DFT results

[r²SCAN+rVV10 with HSE06 band edges] P-4m2 AlInAs2(112) [zincblende (110)] on Fd-3m MgAl2O4(110): hole barrier from AlInAs2 into MgAl2O4 = 3.86 eV, electron barrier from MgAl2O4 into AlInAs2 = -2.01 eV
[r²SCAN+rVV10 with HSE06 band edges] orthorhombic AlO2H(100)/tetragonal ZrO2(100) heterointerface: hole barrier from AlO2H into ZrO2 = -0.196 eV, electron barrier from ZrO2 into AlO2H = 1.96 eV
[r²SCAN+rVV10 with HSE06 band edges] trigonal HfS2(0001)/cubic ZnS(111)A heterointerface: hole barrier from HfS2 into ZnS = -1.45 eV, electron barrier from ZnS into HfS2 = -3.01 eV
[r²SCAN+rVV10 with HSE06 band edges] cubic BaZrO3(100)/cubic NaBr(100) heterointerface: hole barrier from BaZrO3 into NaBr = -0.890 eV, electron barrier from NaBr into BaZrO3 = -1.55 eV
[r²SCAN+rVV10 with HSE06 band edges] cubic Cu3NbSe4(100)/cubic ZnS(100) heterointerface, coincidence cell 2: hole barrier from Cu3NbSe4 into ZnS = -0.0381 eV, electron barrier from ZnS into Cu3NbSe4 = -1.29 eV
[r²SCAN+rVV10 with HSE06 band edges] orthorhombic LaAsTe(001)/wurtz-stannite Cu2HgSiS4(010) heterointerface: hole barrier from LaAsTe into Cu2HgSiS4 = 0.931 eV, electron barrier from Cu2HgSiS4 into LaAsTe = -0.254 eV
[r²SCAN+rVV10 with HSE06 band edges] F-43m NbFeSb(110) on Fd-3m Ge(110), fit 3: hole barrier from NbFeSb into Ge = -0.478 eV, electron barrier from Ge into NbFeSb = 0.107 eV
[r²SCAN+rVV10 with HSE06 band edges] tetragonal Ba3SiO5(112)/cubic BeSe(110) heterointerface: hole barrier from Ba3SiO5 into BeSe = 2.44 eV, electron barrier from BeSe into Ba3SiO5 = 4.05 eV
[r²SCAN+rVV10 with HSE06 band edges] α-Cr2O3(0001)/cubic CdS(111)A heterointerface: hole barrier from Cr2O3 into CdS = -0.266 eV, electron barrier from CdS into Cr2O3 = 2.17 eV
[r²SCAN+rVV10 with HSE06 band edges] tetragonal Cs2HgO2(001)/hexagonal WSe2(0001) heterointerface: hole barrier from Cs2HgO2 into WSe2 = 0.423 eV, electron barrier from WSe2 into Cs2HgO2 = 2.41 eV
[r²SCAN+rVV10 with HSE06 band edges] triclinic Ca2V2O7(001)/tetragonal CuInSe2(110) heterointerface: hole barrier from Ca2V2O7 into CuInSe2 = -3.30 eV, electron barrier from CuInSe2 into Ca2V2O7 = 0.465 eV
[r²SCAN+rVV10 with HSE06 band edges] P63/m Ca5P3O12F(11-20) on P42/mnm TiO2(110), fit 2: hole barrier from Ca5P3O12F into TiO2 = -0.396 eV, electron barrier from TiO2 into Ca5P3O12F = 3.77 eV
[r²SCAN+rVV10 with HSE06 band edges] orthorhombic BaSiN2(010)/tetragonal CuAlSe2(110) heterointerface: hole barrier from BaSiN2 into CuAlSe2 = 1.27 eV, electron barrier from CuAlSe2 into BaSiN2 = 3.10 eV
[r²SCAN+rVV10 with HSE06 band edges] monoclinic Ba3P14(010)/cubic MgSe2(100) heterointerface: hole barrier from Ba3P14 into MgSe2 = -0.120 eV, electron barrier from MgSe2 into Ba3P14 = -0.350 eV
[r²SCAN+rVV10 with HSE06 band edges] orthorhombic Ag3PS4(010)/cubic GeTe(111) heterointerface: hole barrier from Ag3PS4 into GeTe = -1.20 eV, electron barrier from GeTe into Ag3PS4 = 0.817 eV
[r²SCAN+rVV10 with HSE06 band edges] P212121 BeO2H2(011) on R-3m Sr3P2O8(0001): hole barrier from BeO2H2 into Sr3P2O8 = -2.06 eV, electron barrier from Sr3P2O8 into BeO2H2 = -1.99 eV
[r²SCAN+rVV10 with HSE06 band edges] cubic Rb2Se(111)/cubic ZrO2(111) heterointerface: hole barrier from Rb2Se into ZrO2 = 4.14 eV, electron barrier from ZrO2 into Rb2Se = 1.78 eV
[r²SCAN+rVV10 with HSE06 band edges] cubic Si(110)/chalcopyrite AgAlTe2(101) heterointerface: hole barrier from Si into AgAlTe2 = -0.0539 eV, electron barrier from AgAlTe2 into Si = -0.900 eV
[r²SCAN+rVV10 with HSE06 band edges] Pnma LaBO3(100) on I4/m Ga2Te5(101): hole barrier from LaBO3 into Ga2Te5 = -3.23 eV, electron barrier from Ga2Te5 into LaBO3 = 2.01 eV
[r²SCAN+rVV10 with HSE06 band edges] Fm-3m AgBr(100) on Pnma SrHfO3(101), fit 2: hole barrier from AgBr into SrHfO3 = 1.85 eV, electron barrier from SrHfO3 into AgBr = -1.95 eV
[r²SCAN+rVV10 with HSE06 band edges] orthorhombic CaCl2(010)/cuprite Cu2O(110) heterointerface: hole barrier from CaCl2 into Cu2O = -2.12 eV, electron barrier from Cu2O into CaCl2 = 2.97 eV
[r²SCAN+rVV10 with HSE06 band edges] F-43m BeSe(110) on I41/amd TiO2(101): hole barrier from BeSe into TiO2 = 2.81 eV, electron barrier from TiO2 into BeSe = 2.55 eV
[r²SCAN+rVV10 with HSE06 band edges] hexagonal CuI(10-10)/orthorhombic SrCaSi(001) heterointerface: hole barrier from CuI into SrCaSi = -1.42 eV, electron barrier from SrCaSi into CuI = 0.331 eV
[r²SCAN+rVV10 with HSE06 band edges] cubic Bi2Sn2O7(110)/monoclinic Sr2B2O5(001) heterointerface: hole barrier from Bi2Sn2O7 into Sr2B2O5 = -0.0686 eV, electron barrier from Sr2B2O5 into Bi2Sn2O7 = -2.73 eV